{"compound": "InSTeY", "space_group": "R-3m", "method": "rev-vdW-DF2", "mean density of states in a window of roughly ±0.2 eV centred on EF [states/eV per atom]": 0.074}